Within PBE, CuSnAl in Fmmm is found to have a volume of 18 Å³/atom.
Within GFN1-xTB (tight binding), Ge₅Sn in I4̄m2 is found to have a volume of 26 Å³/atom.